Simulation summary

According to SOGGA11, RbLiGeF6 in #149 (on the lattice of CsLiGeF6) has an orientationally averaged electronic relative permittivity εr,∞ of 1.780, a mean long-wavelength refractive index of 1.334 and a birefringence (ne − no) of -0.002.

At the r2SCAN+D3(BJ) level, ordered Zn0.5Hg0.5TiO3 in #146 shows an orientationally averaged electronic relative permittivity εr,∞ of 5.829, a mean long-wavelength refractive index of 2.414 and a birefringence (ne − no) of -0.195.

According to DFT-PBEsol, Cs2AgNbSe4 in #70 has an orientationally averaged electronic relative permittivity εr,∞ of 4.792 and a mean long-wavelength refractive index of 2.189.

According to DFT (r2SCAN), Ti3Pt3Ge2Pb in #119 (remark: doubtful) has an orientationally averaged electronic relative permittivity εr,∞ of 19.12 and a mean long-wavelength refractive index of 4.373.

At the DFT-PBEsol level, BaO4Br2 in #68 shows an orientationally averaged electronic relative permittivity εr,∞ of 3.516 and a mean long-wavelength refractive index of 1.875.

At the DFT (r2SCAN) level, Cs3H2F in #69 shows an orientationally averaged electronic relative permittivity εr,∞ of 2.702 and a mean long-wavelength refractive index of 1.644.

According to DFT-PBEsol, FrLiHgTeSe in #20 (remark: doubtful) has an orientationally averaged electronic relative permittivity εr,∞ of 7.464 and a mean long-wavelength refractive index of 2.732.

At the DFT-PBEsol level, chalcopyrite BeSiAs2 (remark: doubtful) shows an orientationally averaged electronic relative permittivity εr,∞ of 10.93 and a mean long-wavelength refractive index of 3.306.

According to r2SCAN+D3(BJ), Zn6SeTe5 in R3 has an orientationally averaged electronic relative permittivity εr,∞ of 7.485 and a mean long-wavelength refractive index of 2.736.

At the DFT-PBEsol level, ZnAl2Se3S in #8 shows an orientationally averaged electronic relative permittivity εr,∞ of 6.344 and a mean long-wavelength refractive index of 2.519.

At the r2SCAN+D3(BJ)-ATM level, ilmenite-type calcium stannate (+2% biaxial strain in the (0001) plane, other dimensions held) shows an orientationally averaged electronic relative permittivity εr,∞ of 3.635, a mean long-wavelength refractive index of 1.907 and a birefringence (ne − no) of -0.105.

According to DFT (r2SCAN), ordered K0.5Rb1.5PdH2 in #38 has an orientationally averaged electronic relative permittivity εr,∞ of 4.624 and a mean long-wavelength refractive index of 2.150.

At the DFT-PBEsol level, Mg2Cd3S5 in Cm shows an orientationally averaged electronic relative permittivity εr,∞ of 5.286 and a mean long-wavelength refractive index of 2.299.

At the GAM level, K4InBr5 in #87 shows an orientationally averaged electronic relative permittivity εr,∞ of 3.075, a mean long-wavelength refractive index of 1.754 and a birefringence (ne − no) of 0.081.

At the DFT (r2SCAN) level, KBrF2 in #12 shows an orientationally averaged electronic relative permittivity εr,∞ of 2.155 and a mean long-wavelength refractive index of 1.468.

At the DFT-PBEsol level, K3AlGa2Sb3H3 in #8 (remark: doubtful) shows an orientationally averaged electronic relative permittivity εr,∞ of 8.227 and a mean long-wavelength refractive index of 2.868.